Computed values

When the recoil ejection of HfCl from the surface of initially bare monoclinic HfO2(-111), then modified (O replaced by 2 Cl: 0.8 per nm²) (kick along the outward normal to the group HfCl as a whole with ligands that it shared with its neighbours, which has 5 Hf-O, 1 Hf-Cl and 1 Cl-Hf bonds to the surface and whose Hf lies 1.77 Å below the highest atom, 1.31 nm² cell at 0 K, one trajectory after a recoil of 19.6 eV, the departing fragment being the kicked atoms with any ligands that hung on them, less any that have broken away) is calculated with r²SCAN molecular dynamics (remark: may be off, as the trajectory didn't conserve energy well), the perpendicular kinetic energy of the ejecting fragment, t = 150.36 fs is 0.86 eV, the perpendicular kinetic energy of the ejecting fragment, t = 199.95 fs is 1.47 eV, the perpendicular kinetic energy of the ejecting fragment, t = 243.04 fs is 1.44 eV, the perpendicular kinetic energy of the ejecting fragment, t = 290.26 fs is 0.94 eV and the perpendicular kinetic energy of the ejecting fragment, t = 348.41 fs is 1.02 eV.